Calculations on the (10-11) surface of Ca2Fe9Al8 (space group R-3m) with RPBE (remark: on (10−11), next to Ca and Fe) yield a RPBE energy of N2 fragments coadsorbed on neighboring sites of -1.24 eV.